Calculated properties

Task: estimate the a dielectric-dependent hybrid + SOC result for NaSbO3/BiGaO3 on LSAT(001) (remark: this method failed a lab check: barrier for electrons).
Answer: conduction band step from NaSbO3 to BiGaO3 1.49 eV

Q: What does HSE06 + SOC give for Ga0.25In0.75As/AlSb0.5As0.5 on a (001) AlAs0.25Sb0.75 substrate?
A: The conduction band step from Ga0.25In0.75As to AlSb0.5As0.5 is 1.05 eV, the valence band step from AlSb0.5As0.5 to Ga0.25In0.75As is 0.0500 eV, the calculated band gap Eg of Ga0.25In0.75As is 0.319 eV and the calculated band gap Eg of AlSb0.5As0.5 is 1.42 eV.

Task: estimate the HSE06 + SOC result for Ga0.75In0.25As/Ga0.9375Al0.0625As on a (001) GaAs substrate.
Answer: conduction band step from Ga0.75In0.25As to Ga0.9375Al0.0625As 0.278 eV, valence band step from Ga0.9375Al0.0625As to Ga0.75In0.25As 0.146 eV, calculated band gap Eg of Ga0.75In0.25As 0.950 eV and calculated band gap Eg of Ga0.9375Al0.0625As 1.37 eV

Task: estimate the HSE06 + SOC result for Al0.0625Ga0.9375As0.5625Sb0.4375/Ga0.75In0.25As on a (001) InP substrate.
Answer: conduction band step from Al0.0625Ga0.9375As0.5625Sb0.4375 to Ga0.75In0.25As -0.392 eV, valence band step from Ga0.75In0.25As to Al0.0625Ga0.9375As0.5625Sb0.4375 0.236 eV, calculated band gap Eg of Al0.0625Ga0.9375As0.5625Sb0.4375 0.764 eV and calculated band gap Eg of Ga0.75In0.25As 0.609 eV

Q: What does HSE06 + SOC give for In0.6875Ga0.3125As/In0.5Al0.3125Ga0.1875As on InP(001)?
A: The conduction band step from In0.6875Ga0.3125As to In0.5Al0.3125Ga0.1875As is 0.416 eV, the valence band step from In0.5Al0.3125Ga0.1875As to In0.6875Ga0.3125As is 0.220 eV, the calculated band gap Eg of In0.6875Ga0.3125As is 0.477 eV and the calculated band gap Eg of In0.5Al0.3125Ga0.1875As is 1.11 eV.

Task: estimate the HSE06 + SOC result for Ga0.875In0.125Sb/In0.0625Al0.9375As0.5Sb0.5 on a (001) GaSb substrate.
Answer: conduction band step from Ga0.875In0.125Sb to In0.0625Al0.9375As0.5Sb0.5 0.252 eV, valence band step from In0.0625Al0.9375As0.5Sb0.5 to Ga0.875In0.125Sb 0.647 eV and calculated band gap Eg of In0.0625Al0.9375As0.5Sb0.5 1.35 eV

Q: What does HSE06 + SOC give for In0.0625Ga0.9375As0.5625Sb0.4375/In0.75Al0.25As0.9375Sb0.0625 on InP(110)?
A: The conduction band step from In0.0625Ga0.9375As0.5625Sb0.4375 to In0.75Al0.25As0.9375Sb0.0625 is -0.136 eV, the valence band step from In0.75Al0.25As0.9375Sb0.0625 to In0.0625Ga0.9375As0.5625Sb0.4375 is 0.304 eV, the calculated band gap Eg of In0.0625Ga0.9375As0.5625Sb0.4375 is 0.629 eV and the calculated band gap Eg of In0.75Al0.25As0.9375Sb0.0625 is 0.797 eV.

Task: estimate the HSE06 + SOC result for AlSb/In0.25Al0.75As0.25Sb0.75 on In0.1875Al0.8125Sb(001).
Answer: conduction band step from AlSb to In0.25Al0.75As0.25Sb0.75 -0.121 eV, valence band step from In0.25Al0.75As0.25Sb0.75 to AlSb -0.0406 eV, calculated band gap Eg of AlSb 1.42 eV and calculated band gap Eg of In0.25Al0.75As0.25Sb0.75 1.26 eV

Task: estimate the a dielectric-dependent hybrid + SOC result for β-In0.25Ga1.75O3/β-Al0.25In0.25Ga1.5O3 on β-In0.25Ga1.75O3(010).
Answer: conduction band step from β-In0.25Ga1.75O3 to β-Al0.25In0.25Ga1.5O3 0.198 eV, calculated band gap Eg of β-In0.25Ga1.75O3 4.75 eV and calculated band gap Eg of β-Al0.25In0.25Ga1.5O3 4.90 eV

Q: What does a dielectric-dependent hybrid + SOC give for PbZr0.5Ge0.5O3/NaSbO3 on SrTiO3(001) (remark: this method failed a lab check: barrier for electrons)?
A: The conduction band step from PbZr0.5Ge0.5O3 to NaSbO3 is -1.49 eV.

Task: estimate the HSE06 + SOC result for In0.3125Ga0.6875As0.8125Sb0.1875/In0.125Al0.5625Ga0.3125As0.375Sb0.625 on InP(001).
Answer: conduction band step from In0.3125Ga0.6875As0.8125Sb0.1875 to In0.125Al0.5625Ga0.3125As0.375Sb0.625 0.927 eV, valence band step from In0.125Al0.5625Ga0.3125As0.375Sb0.625 to In0.3125Ga0.6875As0.8125Sb0.1875 -0.146 eV, calculated band gap Eg of In0.3125Ga0.6875As0.8125Sb0.1875 0.513 eV and calculated band gap Eg of In0.125Al0.5625Ga0.3125As0.375Sb0.625 1.29 eV

Task: estimate the HSE06 + SOC result for InP/Al0.5In0.5As on a (001) InP substrate.
Answer: conduction band step from InP to Al0.5In0.5As 0.221 eV, valence band step from Al0.5In0.5As to InP -0.176 eV, calculated band gap Eg of InP 1.38 eV and calculated band gap Eg of Al0.5In0.5As 1.43 eV

Q: What does HSE06 + SOC give for In0.125Ga0.875As0.1875Sb0.8125/In0.5625Al0.4375As0.5625Sb0.4375 on a (001) GaSb substrate?
A: The conduction band step from In0.125Ga0.875As0.1875Sb0.8125 to In0.5625Al0.4375As0.5625Sb0.4375 is 0.112 eV, the valence band step from In0.5625Al0.4375As0.5625Sb0.4375 to In0.125Ga0.875As0.1875Sb0.8125 is 0.430 eV, the calculated band gap Eg of In0.125Ga0.875As0.1875Sb0.8125 is 0.355 eV and the calculated band gap Eg of In0.5625Al0.4375As0.5625Sb0.4375 is 0.896 eV.

Q: What does HSE06 + SOC give for Ga0.4375In0.5625As/GaSb0.375As0.625 on a (001) InP substrate?
A: The conduction band step from Ga0.4375In0.5625As to GaSb0.375As0.625 is 0.378 eV, the valence band step from GaSb0.375As0.625 to Ga0.4375In0.5625As is -0.342 eV, the calculated band gap Eg of Ga0.4375In0.5625As is 0.601 eV and the calculated band gap Eg of GaSb0.375As0.625 is 0.637 eV.

Q: What does HSE06 + SOC give for InAs/GaSb0.5625As0.4375 on a (001) InP substrate?
A: The conduction band step from InAs to GaSb0.5625As0.4375 is 0.669 eV, the valence band step from GaSb0.5625As0.4375 to InAs is -0.295 eV, the calculated band gap Eg of InAs is 0.319 eV and the calculated band gap Eg of GaSb0.5625As0.4375 is 0.693 eV.

Task: estimate the HSE06 + SOC result for In0.5625Al0.0625Ga0.375As/Al0.1875In0.8125As on a (001) InP substrate.
Answer: conduction band step from In0.5625Al0.0625Ga0.375As to Al0.1875In0.8125As 0.0617 eV, valence band step from Al0.1875In0.8125As to In0.5625Al0.0625Ga0.375As -0.00193 eV, calculated band gap Eg of In0.5625Al0.0625Ga0.375As 0.691 eV and calculated band gap Eg of Al0.1875In0.8125As 0.751 eV